compound; symmetry; theory; remark; magnetization M [Bohr magnetons per atom]
Al2SnO5; P2/m; r2SCAN+rVV10; -; 0.00
Ag2Mg2SiO5; I4/mcm, no. 140; DFT-r2SCAN; -; 0.00
SrCaSi; F-43m, no. 216; LAK; -; 0.00
Ni9Ge; P4/mmm, no. 123; DFT-r2SCAN; the magnetic order is undecided; 0.47
CuPdO2; Cmme, no. 67; r2SCAN+U; -; 0.00
Lu2Co15Ru2; P63/mmc; DFT-r2SCAN; -; 1.49
ZnGaSe2; P-3m1, no. 164; r2SCAN+rVV10; -; 0.00
SrZr2O5; P21/c, no. 14; DFT-r2SCAN; -; 0.00
TiV2Ge; P42/mmc, no. 131; DFT-r2SCAN; -; 0.00
Ni2CuC2; P-3m1, no. 164; DFT-r2SCAN; the magnetic order is undecided; 0.28
Ag2IrWO6; P-1, no. 2; DFT-r2SCAN; the magnetic order is undecided; 0.02
AgPdNbO4; Imma, no. 74; DFT-r2SCAN; -; 0.00
Zr2Cr4Si5; Ibam, no. 72; DFT-r2SCAN; -; 0.00
Co2CuGe3; P63cm, no. 185; DFT-r2SCAN; the magnetic order is undecided; 0.00
hexagonal cadmium telluride; -; r2SCAN+rVV10; -; 0.00
Bi2VO4; C2/m, no. 12; r2SCAN+U+rVV10; -; 0.00